At the r2SCAN+rVV10 with HSE06 band edges level, a film of B2 TbMg(110) on rhombohedral CdCl2(0001) (remark: this method failed a lab check: a barrier's change between two metals on one substrate; 4f levels left out) shows a Schottky barrier to the conduction band of 0.238 eV and a Schottky barrier to the valence band of 4.62 eV. At the r2SCAN+rVV10 with HSE06 band edges level, a film of fcc Au(111) on zircon-type GdVO4(110) (remark: this method failed a lab check: a barrier's change between two metals on one substrate; 4f levels left out) shows a Schottky barrier to the conduction band of 0.683 eV and a Schottky barrier to the valence band of 3.78 eV. At the r2SCAN+rVV10 with HSE06 band edges level, a film of body-centered tetragonal In(101) on cubic CdSe(110) (remark: this method failed a lab check: a barrier's change between two metals on one substrate) shows a Schottky barrier to the conduction band of 0.0835 eV and a Schottky barrier to the valence band of 1.31 eV. At the r2SCAN+rVV10 with HSE06 band edges level, a film of hcp Lu(10-10) on cubic CaS(100) (remark: this method failed a lab check: a barrier's change between two metals on one substrate) shows a Schottky barrier to the conduction band of 0.247 eV and a Schottky barrier to the valence band of 3.15 eV. According to r2SCAN+rVV10 with HSE06 band edges, a film of CrB-type NiB(010) on trirutile ZnSb2O6(100) (remark: this method failed a lab check: a barrier's change between two metals on one substrate) has a Schottky barrier to the conduction band of -0.211 eV and a Schottky barrier to the valence band of 3.02 eV. At the r2SCAN+rVV10 with HSE06 band edges level, Nb(110) on BeO(10−10) (wurtzite structure) shows a Schottky barrier to the conduction band of 4.75 eV. According to r2SCAN+rVV10 with HSE06 band edges, a film of tetragonal TaMoN(001) on rock-salt MgO(100) (remark: this method failed a lab check: a barrier's change between two metals on one substrate) has a Schottky barrier to the conduction band of 1.57 eV and a Schottky barrier to the valence band of 5.13 eV. At the r2SCAN+rVV10 with HSE06 band edges level, a film of Cu3Au-type PaIr3(100) on tetragonal LaOBr(001) (remark: this method failed a lab check: a barrier's change between two metals on one substrate) shows a Schottky barrier to the conduction band of 1.40 eV and a Schottky barrier to the valence band of 3.63 eV. At the r2SCAN+rVV10 with HSE06 band edges level, Fm-3m LuS(100) on Pmc21 AlInN2(010) [wurtzite (10-10)] (remark: this method failed a lab check: a barrier's change between two metals on one substrate) shows a Schottky barrier to the conduction band of 0.393 eV and a Schottky barrier to the valence band of 2.12 eV. At the r2SCAN with hybrid band edges level, the a-La0.6Si0.4O1.7/4H-SiC insulator-semiconductor interface (remark: a learned potential made the glass; this method failed a lab check: barrier for electrons) shows a CBO (La0.6Si0.4O1.7 relative to 4H-SiC) of 1.64 eV. At the r2SCAN+rVV10 with HSE06 band edges level, a Ca2N contact to 1L-ZrSe2 (remark: this method failed a lab check: a barrier's change between two contacts, against spectra) shows a Schottky barrier to the conduction band of 0.143 eV and a Schottky barrier to the valence band of 0.900 eV. At the r2SCAN+rVV10 with HSE06 band edges level, a film of orthorhombic SrRuO3(100) on zinc-blende BeTe(110) (remark: this method failed a lab check: a barrier's change between two metals on one substrate) shows a Schottky barrier to the conduction band of 1.72 eV and a Schottky barrier to the valence band of 0.663 eV.